InHg2CuS4 in Cm, no. 8; r²SCAN; E_f -0.4 eV atom⁻¹